Calculated properties

Task: estimate the r2SCAN result for the (100) surface of Ti5VN8 in F-43m.
Answer: surface energy 0.93 J/m²